First-principles data

formula & space group & system & measured & theory & result \\
\hline
monoclinic Sb$_2$STe$_2$ & P2/m, #10 & under uniaxial strain of +2% in the [010] direction & - & r2SCAN+rVV10 & strong-absorption onset (α = 10 μm⁻¹) 0.942 eV; optical reflectance for 589 nm light 63.24 %; n at 589 nm 5.166; 589 nm extinction coefficient 4.265; n at 193 nm 0.987; 193 nm extinction coefficient 1.449 \\
K2MgCl2I2 & I4/mmm & - & - & DFT-PBEsol & strong-absorption onset (α = 10 μm⁻¹) 4.943 eV; optical reflectance for 589 nm light 10.47 %; n at 589 nm 1.956; 589 nm extinction coefficient 0.000; n at 193 nm 2.442; 193 nm extinction coefficient 1.391 \\
monoclinic Hf$_4$ZrTiN$_4$O$_6$ & Cm, #8 & - & - & DFT-PBEsol & strong-absorption onset (α = 10 μm⁻¹) 2.611 eV; optical reflectance for 589 nm light 22.35 %; n at 589 nm 2.793; 589 nm extinction coefficient 0.000; n at 193 nm 2.338; 193 nm extinction coefficient 1.393 \\
monoclinic ZnHgV$_2$O$_7$ & C2/m, #12 & C2 configuration, 67% heteroatomic pairs & - & DFT-PBEsol & strong-absorption onset (α = 10 μm⁻¹) 2.408 eV; optical reflectance for 589 nm light 24.34 %; n at 589 nm 2.925; 589 nm extinction coefficient 0.237; n at 193 nm 1.628; 193 nm extinction coefficient 1.487 \\
monoclinic YLuH$_2$O$_2$S$_2$ & Pm, #6 & - & - & DFT-PBEsol & strong-absorption onset (α = 10 μm⁻¹) 3.530 eV; optical reflectance for 589 nm light 18.74 %; n at 589 nm 2.527; 589 nm extinction coefficient 0.000; n at 193 nm 2.164; 193 nm extinction coefficient 1.448 \\
TiSe2 & Pbcn & on the lattice of PbSe2 & unstrained TiSe2 (P-3m1): refractive index = 5.92 & hybrid DFT (HSE06) & strong-absorption onset (α = 10 μm⁻¹) 1.585 eV; optical reflectance for 589 nm light 42.30 %; n at 589 nm 3.824; n at 193 nm 0.923; 193 nm extinction coefficient 1.238 \\
tetragonal AlHf$_2$NbO$_8$ & I-4m2, #119 & -2.4% (001) biaxial strain, out-of-plane dimension fixed & - & DFT (r2SCAN) & strong-absorption onset (α = 10 μm⁻¹) 4.490 eV; optical reflectance for 589 nm light 13.44 %; n at 589 nm 2.158; 589 nm extinction coefficient 0.000; n at 193 nm 2.615; 193 nm extinction coefficient 0.698 \\
tetragonal LuAsO$_4$ & I4$_1$/amd, #141 & - & - & DD-PBE0 & strong-absorption onset (α = 10 μm⁻¹) 7.872 eV; optical reflectance for 589 nm light 7.659 %; n at 589 nm 1.765; 589 nm extinction coefficient 0.000; n at 193 nm 1.977; 193 nm extinction coefficient 0.000 \\